First-principles data

## InAsAlN3 (space group No. 4)
DFT-PBE results
theoretical smallest direct gap: 1.369 eV

## W2MoS6, two-dimensional structure
DFT-PBE results
ionization energy: 5.81 eV

## Al4TeSe2S (space group No. 156), uniaxially strained by +0.8% along [1-100]
DFT (LDA) results
theoretical band gap: 0.51 eV

## In2CN (space group No. 123)
DFT-PBE results
volume: 13.6 Å³/atom

## Li3FeF6 (space group No. 148)
revPBE results
largest spin moment on one atom: 4.134 μB

## ordered AlAs0.5P0.5 (space group No. 160)
DFT-PBE results
hole mass (harmonic mean over directions): 0.285 m_e

## monoclinic Nb6C5
SCAN results
density of states within about 0.4 eV of the Fermi level: 0.329 states/eV per atom

## Pd2Ni2SiGe3 (space group No. 6)
MACE-MPA-0 (machine-learned potential) results
shear modulus (Hill average): 45.37 GPa
Young's modulus (Hill average): 120.9 GPa
Poisson's ratio (Hill average): 0.333
longitudinal speed of sound in a polycrystal: 4.712 km/s
transverse speed of sound in a polycrystal: 2.360 km/s
elastic Debye temperature: 321.9 K

## Ga2AlPSb2 (space group No. 156)
DFT-PBEsol results
energy of formation: -0.14 eV/atom

## Zr5Te2Se2 (space group No. 12)
MACE-MPA-0 (machine-learned potential) results
bulk modulus: 65 GPa

## Nb8AsP7 (space group C2), +0.5% uniaxial strain along [100]
DFT-PBE results
lattice constant a: 4.782 Å
lattice constant b: 11.43 Å
lattice constant c: 9.508 Å
density: 6.613 g/cm³
mean distance to the nearest neighbour: 2.539 Å
shortest distance from As to its first shell of neighbours: 2.582 Å

## HfSi4C5 (space group R3m)
PET-OMat-S (machine-learned potential) results
lowest optical phonon at the zone centre (negative if imaginary): 66.72 cm⁻¹

## BiSbSeTe2, two-dimensional structure, isotropic in-plane strain of -1.5%
DFT-PBE results
mean electron mass: 0.10 m_e

## Hf4ZrNbN6 (space group No. 156), (0001)-plane biaxial strain: +1.5%
SCAN results
theoretical band gap: 0.00 eV

## Ga4Sb3Bi (space group No. 215), (001)-plane biaxial strain: +2.4%
DFT-r2SCAN results
density of states within about 0.2 eV of the Fermi level: 0.013 states/eV per atom

## AgAu4Al (space group No. 187)
revTPSS results
density of states within about 0.2 eV of the Fermi level: 0.281 states/eV per atom